Relaxed structures from a DFT study of the reaction Ga(C2H5)3(g) + H* → Ga(C2H5)2* + C2H6(g) (exchange with a surface group; the molecule's C atom bonds to the surface group's H atom, and the rest of the molecule stays on the surface) at a surface P atom on H-covered GaP(001)-2×2

They can include metastable forms and reference structures, such as a clean host or a free molecule. Learned potentials proposed many of the starting structures, and made any amorphous part.

A slab (C6Ga25H31P32), relaxed in r2SCAN+rVV10 with the first 28 atoms held:
94
Lattice="10.8736 0 0 0 10.8736 0 0 0 27.5" pbc="T T F"
H 0.59 0.59 6
H 6.027 0.59 6
H 2.128 2.128 6
H 7.565 2.128 6
H 4.846 4.846 6
H 10.283 4.846 6
H 0.59 6.027 6
H 6.027 6.027 6
H 2.128 7.565 6
H 7.565 7.565 6
H 4.846 10.283 6
H 10.283 10.283 6
P 1.359 1.359 6.929
P 6.796 1.359 6.929
P 4.078 4.078 6.929
P 9.514 4.078 6.929
P 1.359 6.796 6.929
P 6.796 6.796 6.929
P 4.078 9.514 6.929
P 9.514 9.514 6.929
Ga 2.718 0 8.288
Ga 8.155 0 8.288
Ga 0 2.718 8.288
Ga 5.437 2.718 8.288
Ga 2.718 5.437 8.288
Ga 8.155 5.437 8.288
Ga 0 8.155 8.288
Ga 5.437 8.155 8.288
P 4.113 1.348 9.647
P 6.868 4.03 9.642
P 1.352 4.111 9.643
P 9.549 6.788 9.648
P 1.43 9.468 9.642
P 6.79 9.546 9.644
P 9.466 1.432 9.652
P 4.027 6.871 9.651
Ga 0.03 0.023 10.85
Ga 5.466 5.462 10.841
Ga 2.768 2.77 10.895
Ga 8.215 8.217 10.9
Ga 5.471 0.022 11.12
Ga 0.036 5.464 11.119
Ga 8.205 2.785 11.166
Ga 2.766 8.221 11.165
P 1.395 1.388 12.145
P 6.834 6.827 12.136
P 4.129 4.119 12.166
P 9.576 9.556 12.185
P 6.833 1.392 12.568
P 9.568 4.13 12.597
P 1.388 6.841 12.572
P 4.118 9.572 12.6
Ga 2.682 0.258 13.746
Ga 0.107 2.545 13.721
Ga 5.262 2.801 13.724
Ga 2.927 5.393 13.702
Ga 8.142 5.704 13.72
Ga 5.577 8.025 13.7
Ga 8.411 10.862 13.725
Ga 10.717 8.26 13.769
P 6.233 4.721 14.837
P 2.034 3.479 14.85
P 7.481 8.931 14.85
P 0.751 10.212 14.875
P 4.659 6.298 15.033
P 10.054 0.912 15.152
P 3.604 1.914 15.16
P 9.034 7.349 15.162
H 1.95 7.812 15.871
H 4.488 9.384 15.98
H 1.709 3.822 16.183
H 6.511 4.44 16.195
H 7.121 9.253 16.178
H 1.073 9.918 16.217
H 1.368 6.217 16.316
C 1.869 7.109 16.713
C 4.378 9.566 17.058
H 3.336 9.863 17.21
Ga 3.729 6.696 17.347
H 4.991 10.444 17.294
H 0.031 8.011 17.523
H 4.085 4.152 17.554
C 1.038 7.719 17.842
H 5.81 8.121 17.823
C 4.736 8.333 17.884
C 4.12 4.98 18.272
H 6.293 5.219 18.326
H 1.521 8.607 18.263
H 0.915 7.01 18.666
H 4.539 8.53 18.944
H 3.309 4.782 18.983
C 5.463 4.996 19.004
H 5.689 4.042 19.491
H 5.485 5.769 19.775

A slab (C6Ga25H31P32), relaxed in r2SCAN+rVV10 with the first 28 atoms held:
94
Lattice="10.8736 0 0 0 10.8736 0 0 0 27.5" pbc="T T F"
H 0.59 0.59 6
H 6.027 0.59 6
H 2.128 2.128 6
H 7.565 2.128 6
H 4.846 4.846 6
H 10.283 4.846 6
H 0.59 6.027 6
H 6.027 6.027 6
H 2.128 7.565 6
H 7.565 7.565 6
H 4.846 10.283 6
H 10.283 10.283 6
P 1.359 1.359 6.929
P 6.796 1.359 6.929
P 4.078 4.078 6.929
P 9.514 4.078 6.929
P 1.359 6.796 6.929
P 6.796 6.796 6.929
P 4.078 9.514 6.929
P 9.514 9.514 6.929
Ga 2.718 0 8.288
Ga 8.155 0 8.288
Ga 0 2.718 8.288
Ga 5.437 2.718 8.288
Ga 2.718 5.437 8.288
Ga 8.155 5.437 8.288
Ga 0 8.155 8.288
Ga 5.437 8.155 8.288
P 9.465 1.433 9.649
P 6.866 4.031 9.643
P 1.354 4.109 9.643
P 4.028 6.87 9.648
P 1.432 9.467 9.642
P 6.788 9.549 9.641
P 4.114 1.35 9.651
P 9.55 6.785 9.652
Ga 0.03 0.025 10.842
Ga 5.468 5.466 10.844
Ga 2.773 2.776 10.901
Ga 8.205 8.213 10.897
Ga 5.473 0.021 11.123
Ga 0.039 5.455 11.123
Ga 8.206 2.783 11.162
Ga 2.773 8.222 11.163
P 1.394 1.391 12.143
P 6.82 6.838 12.143
P 4.127 4.132 12.178
P 9.561 9.566 12.167
P 6.838 1.392 12.57
P 9.561 4.123 12.599
P 1.402 6.834 12.567
P 4.134 9.558 12.603
Ga 2.67 0.217 13.717
Ga 0.095 2.529 13.723
Ga 5.313 2.849 13.722
Ga 2.979 5.439 13.733
Ga 8.128 5.701 13.712
Ga 10.708 8.251 13.715
Ga 8.404 10.849 13.736
Ga 5.55 7.985 13.751
P 2.007 3.515 14.844
P 0.761 10.175 14.846
P 6.215 4.77 14.856
P 7.489 8.91 14.854
P 3.579 1.941 15.067
P 9.057 7.339 15.136
P 10.07 0.875 15.151
P 4.636 6.329 15.171
H 6.837 1.829 15.827
H 5.008 10.115 15.938
H 1.709 3.795 16.199
H 6.563 4.443 16.184
H 7.173 9.224 16.192
H 1.096 9.858 16.181
H 3.443 9.68 16.598
C 7.066 1.722 16.897
C 4.409 10.128 16.86
H 7.334 0.672 17.045
H 7.977 2.304 17.082
H 0.946 1.206 17.374
Ga 4.182 1.166 17.428
H 5.294 8.272 17.644
H 5.703 3.206 17.717
C 5.892 2.128 17.778
C 5.093 9.304 17.952
H 6.047 9.747 18.255
C 1.346 0.996 18.371
H 1.45 10.783 18.449
H 2.55 2.789 18.533
C 2.677 1.702 18.6
H 6.143 1.942 18.829
H 4.474 9.254 18.852
H 0.575 1.297 19.087
H 3.027 1.521 19.624

A slab (C6Ga25H31P32), relaxed in r2SCAN+rVV10 with the first 28 atoms held:
94
Lattice="10.8736 0 0 0 10.8736 0 0 0 27.5" pbc="T T F"
H 0.59 0.59 6
H 6.027 0.59 6
H 2.128 2.128 6
H 7.565 2.128 6
H 4.846 4.846 6
H 10.283 4.846 6
H 0.59 6.027 6
H 6.027 6.027 6
H 2.128 7.565 6
H 7.565 7.565 6
H 4.846 10.283 6
H 10.283 10.283 6
P 1.359 1.359 6.929
P 6.796 1.359 6.929
P 4.078 4.078 6.929
P 9.514 4.078 6.929
P 1.359 6.796 6.929
P 6.796 6.796 6.929
P 4.078 9.514 6.929
P 9.514 9.514 6.929
Ga 2.718 0 8.288
Ga 8.155 0 8.288
Ga 0 2.718 8.288
Ga 5.437 2.718 8.288
Ga 2.718 5.437 8.288
Ga 8.155 5.437 8.288
Ga 0 8.155 8.288
Ga 5.437 8.155 8.288
P 4.112 1.351 9.649
P 6.866 4.032 9.641
P 1.353 4.112 9.645
P 9.55 6.787 9.65
P 1.433 9.464 9.639
P 6.789 9.547 9.644
P 9.465 1.434 9.65
P 4.026 6.87 9.65
Ga 0.035 0.024 10.837
Ga 5.464 5.462 10.842
Ga 2.77 2.774 10.901
Ga 8.212 8.215 10.901
Ga 5.471 0.023 11.119
Ga 0.035 5.46 11.123
Ga 8.207 2.789 11.164
Ga 2.766 8.217 11.167
P 1.394 1.387 12.141
P 6.824 6.83 12.138
P 4.131 4.122 12.176
P 9.581 9.559 12.169
P 6.834 1.399 12.562
P 9.566 4.13 12.602
P 1.39 6.836 12.58
P 4.116 9.569 12.597
Ga 2.68 0.252 13.737
Ga 0.109 2.538 13.721
Ga 5.267 2.801 13.732
Ga 2.928 5.386 13.721
Ga 8.132 5.706 13.719
Ga 5.564 8.024 13.709
Ga 8.414 10.867 13.702
Ga 10.709 8.262 13.754
P 6.225 4.731 14.848
P 7.477 8.95 14.817
P 2.041 3.454 14.854
P 0.751 10.204 14.873
P 10.052 0.903 15.145
P 4.648 6.308 15.066
P 9.016 7.369 15.144
P 3.613 1.892 15.155
H 1.18 6.084 16.017
H 7.155 9.299 16.144
H 1.711 3.779 16.187
H 6.516 4.461 16.205
H 1.07 9.905 16.216
H 4.744 9.5 16.356
H 2.295 8.222 16.564
C 1.135 6.46 17.047
H 0.144 6.907 17.169
C 2.268 7.438 17.328
C 4.93 9.523 17.439
Ga 4.118 6.708 17.522
H 3.85 4.135 17.649
H 6.402 7.919 17.613
H 5.645 10.334 17.621
H 1.177 5.586 17.703
H 3.986 9.827 17.899
C 5.397 8.168 17.973
C 4.315 4.887 18.299
H 2.077 7.966 18.271
H 5.374 4.616 18.363
H 5.485 8.213 19.064
C 3.685 4.839 19.695
H 2.621 5.088 19.666
H 3.773 3.852 20.159
H 4.159 5.555 20.371

A slab (C4Ga25H25P32), relaxed in r2SCAN+rVV10 with the first 28 atoms held:
86
Lattice="10.8736 0 0 0 10.8736 0 0 0 27.5" pbc="T T F"
H 0.59 0.59 6
H 6.027 0.59 6
H 2.128 2.128 6
H 7.565 2.128 6
H 4.846 4.846 6
H 10.283 4.846 6
H 0.59 6.027 6
H 6.027 6.027 6
H 2.128 7.565 6
H 7.565 7.565 6
H 4.846 10.283 6
H 10.283 10.283 6
P 1.359 1.359 6.929
P 6.796 1.359 6.929
P 4.078 4.078 6.929
P 9.514 4.078 6.929
P 1.359 6.796 6.929
P 6.796 6.796 6.929
P 4.078 9.514 6.929
P 9.514 9.514 6.929
Ga 2.718 0 8.288
Ga 8.155 0 8.288
Ga 0 2.718 8.288
Ga 5.437 2.718 8.288
Ga 2.718 5.437 8.288
Ga 8.155 5.437 8.288
Ga 0 8.155 8.288
Ga 5.437 8.155 8.288
P 4.114 1.351 9.65
P 9.46 1.438 9.647
P 6.865 4.032 9.646
P 1.352 4.111 9.644
P 9.549 6.786 9.65
P 4.031 6.867 9.649
P 1.434 9.463 9.639
P 6.789 9.548 9.644
Ga 0.029 0.026 10.827
Ga 2.776 2.78 10.9
Ga 5.466 5.464 10.853
Ga 8.206 8.209 10.901
Ga 5.48 0.033 11.122
Ga 0.025 5.451 11.122
Ga 8.203 2.786 11.172
Ga 2.775 8.216 11.16
P 1.388 1.388 12.125
P 4.14 4.116 12.184
P 6.841 6.816 12.15
P 9.568 9.569 12.16
P 6.831 1.405 12.583
P 9.556 4.129 12.612
P 1.392 6.832 12.561
P 4.128 9.568 12.591
Ga 2.687 0.258 13.706
Ga 0.099 2.529 13.708
Ga 2.914 5.375 13.707
Ga 5.593 8.032 13.701
Ga 10.709 8.259 13.713
Ga 8.418 10.869 13.716
Ga 5.304 2.859 13.775
Ga 8.087 5.662 13.769
P 2.024 3.454 14.841
P 7.503 8.933 14.842
P 0.773 10.185 14.837
P 6.271 4.687 15.008
P 4.662 6.296 15.015
P 3.601 1.896 15.129
P 9.058 7.352 15.13
P 10.077 0.883 15.152
H 1.677 3.787 16.171
H 7.154 9.264 16.171
H 1.112 9.861 16.171
Ga 5.495 5.469 17.185
H 3.854 3.523 17.398
H 7.438 7.112 17.412
H 2.444 5.661 17.631
H 5.295 8.518 17.632
C 4.134 4.345 18.059
C 6.612 6.831 18.067
C 2.909 5.158 18.483
C 5.795 8.054 18.487
H 4.61 3.889 18.933
H 2.145 4.524 18.945
H 7.062 6.354 18.944
H 6.424 8.819 18.953
H 3.166 5.933 19.208
H 5.016 7.795 19.207
